Calculated properties

Within LAK on r²SCAN geometries, an O atom (bonded to 2 Ga and 1 Zn at 1.81 to 1.93 Å) in amorphous InGaZnO4 cooled from the melt at 270 K/ps (quenched sample no. 8, free of defects) (remark: such values missed their lab check; a learned potential made the glass) is found to have a ¹⁷O NMR quadrupolar coupling parameter C_Q of 5.31 MHz.
Within HSE06 on r²SCAN geometries, an O atom (bonded to 3 Ga; 3.43 Å from the defect) at an O vacancy (charge +2; the missing O was bonded to 2 Ga; nearest metals Ga at 2.4 Å, Ga at 2.7 Å, Ga at 3.0 Å, Ga at 3.3 Å and Ga at 3.5 Å) in amorphous Ga2O3 (remark: such values missed their lab check; a learned potential made the glass) is found to have a ¹⁷O NMR quadrupolar coupling parameter C_Q of 6.35 MHz.
Within HSE06 on r²SCAN geometries, an O atom (bonded to 1 Ga and 2 Zn; 3.87 Å from the defect) at interstitial H (charge -1; as H on metal; nearest metals Ga at 1.8 Å, In at 1.8 Å, Zn at 2.5 Å, In at 2.8 Å and Ga at 2.8 Å) in In-Ga-Zn oxide (amorphous, 4:2:3 metal atomic ratio) (remark: such values missed their lab check; a learned potential made the glass; usually not the lowest form at this charge) is found to have a ¹⁷O NMR quadrupolar coupling parameter C_Q of 4.94 MHz.
Within LAK on r²SCAN geometries, an O atom (bonded to 2 In and 1 Ga at 1.80 to 2.14 Å) in In-Ga-Zn oxide (amorphous, 2:1:1 metal atomic ratio) (quenched sample no. 2, free of defects) (remark: such values missed their lab check; a learned potential made the glass) is found to have a ¹⁷O NMR quadrupolar coupling parameter C_Q of 4.38 MHz.
An O atom (bonded to 1 In and 2 Ga; 2.70 Å from the defect) at an O vacancy (charge 0; the missing O was bonded to 3 Ga; nearest metals Ga at 1.5 Å, Ga at 1.6 Å, Ga at 2.2 Å, Ga at 3.5 Å and Ga at 3.9 Å) in a-In-Ga-O (cation ratio In:Ga = 1:5) was studied in HSE06 on r²SCAN geometries (remark: such values missed their lab check; a learned potential made the glass), where its ¹⁷O NMR quadrupolar coupling parameter C_Q equals 5.90 MHz.
An O atom (bonded to 3 In and 1 Ga at 1.92 to 2.47 Å) in In-Ga-Zn oxide (amorphous, 1:3:2 metal atomic ratio) (quenched sample no. 1, free of defects) was studied in HSE06 on r²SCAN geometries (remark: such values missed their lab check; a learned potential made the glass), where its ¹⁷O NMR quadrupolar coupling parameter C_Q equals 2.57 MHz.
An O atom (bonded to 1 Ga and 2 Zn; 2.84 Å from the defect) at an O vacancy holding one H (charge +1; as H on metal; the missing O was bonded to 3 Ga; nearest metals Ga at 1.7 Å, Ga at 2.7 Å, Zn at 3.2 Å, Ga at 3.3 Å and Zn at 3.5 Å) in In-Ga-Zn oxide (amorphous, 1:2:1 metal atomic ratio) was studied in LAK on r²SCAN geometries (remark: such values missed their lab check; a learned potential made the glass), where its ¹⁷O NMR quadrupolar coupling parameter C_Q equals 4.04 MHz.
An O atom (bonded to 2 In and 2 Zn at 1.94 to 2.36 Å) in amorphous In-Zn oxide (In:Zn = 1:2) (defect-free, quenched sample 2) was studied in DFT-r2SCAN (remark: such values missed their lab check; a learned potential made the glass), where its ¹⁷O NMR quadrupolar coupling parameter C_Q equals -3.01 MHz and its EFG asymmetry parameter η equals 0.24.
An O atom (bonded to 2 Ga and 1 Zn; 3.45 Å from the defect) at interstitial H (charge -1; as H on metal; nearest metals Ga at 1.6 Å, Ga at 2.4 Å, In at 2.4 Å, Zn at 2.5 Å and Zn at 3.2 Å) in In-Ga-Zn oxide (amorphous, 1:1:2 metal atomic ratio) was studied in LAK on r²SCAN geometries (remark: such values missed their lab check; a learned potential made the glass; usually not the lowest form at this charge), where its ¹⁷O NMR quadrupolar coupling parameter C_Q equals 5.52 MHz.
Within HSE06 on r²SCAN geometries, an O atom (bonded to 4 Zn at 1.98 to 2.35 Å) in In-Ga-Zn oxide (amorphous, 1:3:6 metal atomic ratio) (quenched sample no. 3, free of defects) (remark: such values missed their lab check; a learned potential made the glass; the sign means little, as η is near 1) is found to have a ¹⁷O NMR quadrupolar coupling parameter C_Q of 2.53 MHz.
Within DFT-r2SCAN, an O atom (bonded to 3 In and 1 Zn; 2.77 Å from the defect) at interstitial H (charge -1; as a hydroxyl; nearest metals Zn at 2.3 Å, Zn at 2.5 Å, In at 2.7 Å, In at 2.9 Å and In at 2.9 Å) in a-In-Zn-O (cation ratio In:Zn = 2:1) (remark: such values missed their lab check; a learned potential made the glass; it may ionize in a larger cell; metals trap two of the electrons, and in HSE06 such forms are almost never as stable as charge +1; includes a lasting rearrangement of the glass) is found to have a ¹⁷O NMR quadrupolar coupling parameter C_Q of 0.35 MHz and an EFG asymmetry parameter η of 0.73.
An O atom (bonded to 3 In and 1 Zn; 3.21 Å from the defect) at an O vacancy holding one H (charge +1; as H on metal; the missing O was bonded to 3 In; nearest metals In at 2.0 Å, In at 2.1 Å, In at 2.2 Å, In at 3.2 Å and Ga at 3.6 Å) in amorphous In-Ga-Zn oxide (In:Ga:Zn = 3:1:1) was studied in LAK on r²SCAN geometries (remark: such values missed their lab check; a learned potential made the glass), where its ¹⁷O NMR quadrupolar coupling parameter C_Q equals 2.05 MHz.
An O atom (bonded to 1 In and 4 Zn; 2.58 Å from the defect) at an O vacancy holding one H (charge -1; as H on metal; the missing O was bonded to 2 In and 2 Zn; nearest metals Zn at 1.8 Å, In at 2.0 Å, In at 2.3 Å, Zn at 2.4 Å and Zn at 3.3 Å) in a-In-Zn-O (cation ratio In:Zn = 1:3) was studied in HSE06 on r²SCAN geometries (remark: such values missed their lab check; a learned potential made the glass; it may ionize in a larger cell; metals trap two of the electrons, and in HSE06 such forms are almost never as stable as charge +1), where its ¹⁷O NMR quadrupolar coupling parameter C_Q equals -1.90 MHz.
An O atom (bonded to 4 In; to 3 In without the defect; 3.85 Å from the defect) at interstitial H (charge +1; as a hydroxyl; nearest metals In at 2.5 Å, In at 2.7 Å, Zn at 2.7 Å, In at 2.9 Å and In at 3.1 Å) in In-Ga-Zn oxide (amorphous, 10:1:1 metal atomic ratio) was studied in LAK on r²SCAN geometries (remark: such values missed their lab check; a learned potential made the glass), where its ¹⁷O NMR quadrupolar coupling parameter C_Q equals 4.18 MHz.
An O atom (bonded to 1 In and 2 Ga; 2.54 Å from the defect) at interstitial H (charge -1; as H on metal; nearest metals Ga at 1.6 Å, In at 1.9 Å, Ga at 2.7 Å, Zn at 3.1 Å and Ga at 3.2 Å) in In-Ga-Zn oxide (amorphous, 2:2:1 metal atomic ratio) was studied in LAK on r²SCAN geometries (remark: such values missed their lab check; a learned potential made the glass; usually not the lowest form at this charge), where its ¹⁷O NMR quadrupolar coupling parameter C_Q equals 4.74 MHz.
An O atom (bonded to 3 In at 2.03 to 2.13 Å) (the 3rd highest in coupling of 3 such) in In2O3 (amorphous) (quenched sample no. 4, free of defects) was studied in r²SCAN with semicore states (remark: such values missed their lab check; a learned potential made the glass), where its ¹⁷O NMR quadrupolar coupling parameter C_Q equals 3.65 MHz.
An O atom (bonded to 3 In; 2.69 Å from the defect) at an O vacancy holding one H (charge +1; as H on metal; the missing O was bonded to 2 In and 1 Ga; nearest metals In at 2.0 Å, In at 2.2 Å, Ga at 2.9 Å, In at 3.3 Å and In at 3.9 Å) in In-Ga-Zn oxide (amorphous, 4:1:1 metal atomic ratio) was studied in DFT-r2SCAN (remark: such values missed their lab check; a learned potential made the glass; includes a lasting rearrangement of the glass), where its ¹⁷O NMR quadrupolar coupling parameter C_Q equals 3.44 MHz and its EFG asymmetry parameter η equals 0.65.